r2SCAN predicts that BaPtO3 (barium platinate) [C2/m, No. 12] has a bulk modulus of 84 GPa.